Calculated properties

Within ωB97M-V//ωB97X-D3(BJ), the gas-phase protolysis WBr5 + CH3SH → W(CH3S)Br4 + HBr (remark: this method missed its lab check on transition metals' reaction enthalpies; strong spin-orbit coupling is left out) is found to have an enthalpy of reaction at 298 K of -22.9 kJ/mol, a reaction Gibbs free energy (T = 100 °C, p = 1 bar) of -14.1 kJ/mol, a reaction Gibbs free energy (T = 200 °C, p = 1 bar) of -11.9 kJ/mol, a reaction Gibbs free energy (T = 300 °C, p = 1 bar) of -9.7 kJ/mol and a reaction Gibbs free energy (T = 400 °C, p = 1 bar) of -7.7 kJ/mol.

Within ωB97M-V//ωB97X-D3(BJ), the gas-phase reaction Mo(MeCp)(CO)(NO) + Si(OH)(OSiH3)3 → MoH(OSi(OSiH3)3)(MeCp)(CO)(NO) (second reactant: a molecular model of a lone silanol; surface modeled: silica) (remark: not checked against measurements; the path may end in a higher isomer of the product) is found to have an enthalpy of reaction at 298 K of -126.0 kJ/mol, a reaction Gibbs free energy (T = 100 °C, p = 1 bar) of -40.5 kJ/mol, a reaction Gibbs free energy (T = 200 °C, p = 1 bar) of -17.1 kJ/mol, a reaction Gibbs free energy (T = 300 °C, p = 1 bar) of 6.2 kJ/mol and a reaction Gibbs free energy (T = 400 °C, p = 1 bar) of 29.4 kJ/mol.

Within PW6B95-D3(BJ)//ωB97X-D3(BJ), the gas-phase ligand exchange Zr(CH3)2Cl2 + Al(CH3)3 → Zr(CH3)3Cl + Al(CH3)2Cl (remark: not checked against measurements) is found to have an enthalpy of reaction at 298 K of 36.8 kJ/mol.

the gas-phase reaction IrHCl2 → IrCl + HCl was studied in CCSD(T)//PBE0-D3(BJ) (remark: not checked against measurements; spin-orbit coupling is treated only roughly; the program warned about an electronic state), where its reaction enthalpy at 298 K equals 236.3 kJ/mol.

the gas-phase protolysis ZrCl2F2 + HF → ZrClF3 + HCl was studied in PW6B95-D3(BJ)//ωB97X-D3(BJ) (remark: the same calculation in ωB97M-V missed its lab check on transition metals' reaction enthalpies), where its enthalpy of reaction at 298 K equals -21.5 kJ/mol.

the gas-phase ligand exchange Cu(acac)2 + Si2H6 → CuH(acac) + CH3C(O)CHC(CH3)OSiH2SiH3 (acac: acetylacetonate) was studied in PBE0-D3(BJ)//ωB97X-D3(BJ) (remark: not checked against measurements), where its enthalpy of reaction at 298 K equals 119.2 kJ/mol.

the vapor-phase ligand metathesis of WH2Cl4 with BH3 giving WH3Cl3 and BH2Cl was studied in r2SCAN-D4//ωB97X-D3(BJ) (remark: not checked against measurements), where its enthalpy of reaction at 298 K equals -49.0 kJ/mol.

the gas-phase ligand exchange RhH(CO)4 + Zn(C2H5)2 → Rh(C2H5)(CO)4 + ZnH(C2H5) was studied in ωB97M-V//ωB97X-D3(BJ) (remark: not checked against measurements), where its enthalpy of reaction at 298 K equals 43.2 kJ/mol, its reaction Gibbs free energy (T = 100 °C, p = 1 bar) equals 47.3 kJ/mol, its reaction Gibbs free energy (T = 200 °C, p = 1 bar) equals 47.9 kJ/mol, its reaction Gibbs free energy (T = 300 °C, p = 1 bar) equals 48.4 kJ/mol and its reaction Gibbs free energy (T = 400 °C, p = 1 bar) equals 48.8 kJ/mol.

the protonolysis reaction GeCl4(g) + CH3C(O)OH(g) → GeCl3OC(CH3)(O)(g) + HCl(g) was studied in CCSD(T)//ωB97X-D3(BJ), where its enthalpy of reaction at 298 K equals 22.2 kJ/mol.

the gas-phase protolysis MoO(CH3O)2Cl2 + CH3OH → MoO(CH3O)3Cl + HCl was studied in ωB97M-V//ωB97X-D3(BJ) (remark: this method missed its lab check on transition metals' reaction enthalpies), where its enthalpy of reaction at 298 K equals 15.2 kJ/mol, its reaction Gibbs free energy (T = 100 °C, p = 1 bar) equals 18.5 kJ/mol, its reaction Gibbs free energy (T = 200 °C, p = 1 bar) equals 19.8 kJ/mol, its reaction Gibbs free energy (T = 300 °C, p = 1 bar) equals 20.9 kJ/mol and its reaction Gibbs free energy (T = 400 °C, p = 1 bar) equals 22.0 kJ/mol.

the protonolysis reaction SiH2I2(g) + CH3CH(CH3)OH(g) → SiHI2OCH(CH3)2(g) + H2(g) was studied in PW6B95-D3(BJ)//ωB97X-D3(BJ), where its enthalpy of reaction at 298 K equals -104.7 kJ/mol.

the bimolecular oxidative-addition reaction between IrCl(CO)3(g) and CH3OH(g) producing IrH(CH3O)Cl(CO)3(g) was studied in PBE0-D3(BJ)//ωB97X-D3(BJ) (remark: the same calculation in ωB97M-V missed its lab check on transition metals' reaction enthalpies), where its enthalpy of reaction at 298 K equals 57.7 kJ/mol.

the gas-phase protolysis Ni(CH2CHCH2)Cp + CH3C(O)OH → Ni(CH2CHCH2)(CH3C(O)O) + CpH was studied in CCSD(T)//ωB97X-D3(BJ) (remark: the same calculation in ωB97M-V missed its lab check on transition metals' reaction enthalpies; a large T1 diagnostic), where its enthalpy of reaction at 298 K equals 44.8 kJ/mol.

Within r2SCAN-D4//ωB97X-D3(BJ), the gas-phase abstraction reaction of TiCl4 with GeH3 to give TiCl3 and GeH3Cl (remark: the same calculation in ωB97M-V missed its lab check on transition metals' reaction enthalpies) is found to have an enthalpy of reaction at 298 K of -1.2 kJ/mol.

the insertion Al(CH3)2Cl(g) + SiHCl(g) → Al(SiHCl2)(CH3)2(g) was studied in ωB97M-V//ωB97X-D3(BJ), where its enthalpy of reaction at 298 K equals -103.2 kJ/mol, its reaction Gibbs free energy (T = 100 °C, p = 1 bar) equals -46.2 kJ/mol, its reaction Gibbs free energy (T = 200 °C, p = 1 bar) equals -30.0 kJ/mol, its reaction Gibbs free energy (T = 300 °C, p = 1 bar) equals -13.7 kJ/mol and its reaction Gibbs free energy (T = 400 °C, p = 1 bar) equals 2.5 kJ/mol.

Within PBE0-D3(BJ)//ωB97X-D3(BJ), the insertion AlCl3(g) + GeH2(g) → Al(GeH2Cl)Cl2(g) (remark: the bond is only partly broken in the product) is found to have an enthalpy of reaction at 298 K of -134.3 kJ/mol.

Within CCSD(T)//ωB97X-D3(BJ), the vapor-phase conversion of IrCl3 to Ir(CH3CH(CH3)O)Cl2 by protonolysis with CH3CH(CH3)OH (byproduct HCl) (remark: the same calculation in ωB97M-V missed its lab check on transition metals' reaction enthalpies; strong spin-orbit coupling is left out) is found to have an enthalpy of reaction at 298 K of -2.8 kJ/mol.

Within ωB97M-V//ωB97X-D3(BJ), the protonolysis reaction Ru(CH3O)F4(g) + CH3OH(g) → Ru(CH3O)2F3(g) + HF(g) (remark: this method missed its lab check on transition metals' reaction enthalpies; a ground state's spin is unsure) is found to have an enthalpy of reaction at 298 K of -24.4 kJ/mol, a reaction Gibbs free energy (T = 100 °C, p = 1 bar) of -10.7 kJ/mol, a reaction Gibbs free energy (T = 200 °C, p = 1 bar) of -7.1 kJ/mol, a reaction Gibbs free energy (T = 300 °C, p = 1 bar) of -3.6 kJ/mol and a reaction Gibbs free energy (T = 400 °C, p = 1 bar) of -0.3 kJ/mol.

the gas-phase abstraction IrH(PF3)4 + Cl → Ir(PF3)4 + HCl was studied in ωB97M-V//ωB97X-D3(BJ) (remark: this method missed its lab check on transition metals' reaction enthalpies; strong spin-orbit coupling is left out), where its enthalpy of reaction at 298 K equals -79.6 kJ/mol, its reaction Gibbs free energy (T = 100 °C, p = 1 bar) equals -89.9 kJ/mol, its reaction Gibbs free energy (T = 200 °C, p = 1 bar) equals -92.5 kJ/mol, its reaction Gibbs free energy (T = 300 °C, p = 1 bar) equals -95.0 kJ/mol and its reaction Gibbs free energy (T = 400 °C, p = 1 bar) equals -97.4 kJ/mol.

Within CCSD(T)//ωB97X-D3(BJ), the gas-phase protolysis YCl3 + CH3OH → Y(CH3O)Cl2 + HCl (remark: the same calculation in ωB97M-V missed its lab check on transition metals' reaction enthalpies) is found to have an enthalpy of reaction at 298 K of 25.6 kJ/mol.

Within ωB97M-V//ωB97X-D3(BJ), the gas-phase ligand exchange Rh(acac)(cod) + AlCl3 → Rh(cod)Cl + Al(acac)Cl2 (acac: acetylacetonate, cod: 1,5-cyclooctadiene) (remark: not checked against measurements) is found to have an enthalpy of reaction at 298 K of -84.2 kJ/mol, a reaction Gibbs free energy (T = 100 °C, p = 1 bar) of -90.9 kJ/mol, a reaction Gibbs free energy (T = 200 °C, p = 1 bar) of -92.7 kJ/mol, a reaction Gibbs free energy (T = 300 °C, p = 1 bar) of -94.5 kJ/mol and a reaction Gibbs free energy (T = 400 °C, p = 1 bar) of -96.3 kJ/mol.

the vapor-phase conversion of NbBr5 to Nb((CH3)3CNH)Br4 by protonolysis with (CH3)3CNH2 (byproduct HBr) was studied in PW6B95-D3(BJ)//ωB97X-D3(BJ) (remark: the same calculation in ωB97M-V missed its lab check on transition metals' reaction enthalpies), where its enthalpy of reaction at 298 K equals 12.3 kJ/mol.

Within CCSD(T)//ωB97X-D3(BJ), the gas-phase oxidative addition Ir(C2H4)Cp + CH4 → IrH(C2H4)(CH3)Cp (remark: the same calculation in ωB97M-V missed its lab check on transition metals' reaction enthalpies) is found to have an enthalpy of reaction at 298 K of -104.8 kJ/mol.

the gas-phase abstraction Rh(acac)(cod) + CH3 → Rh(cyclo[CH2CH2CHCHCH2CHCHCH])(acac) + CH4 (acac: acetylacetonate, cod: 1,5-cyclooctadiene) was studied in r2SCAN-D4//ωB97X-D3(BJ) (remark: the same calculation in ωB97M-V missed its lab check on transition metals' reaction enthalpies), where its enthalpy of reaction at 298 K equals -67.1 kJ/mol.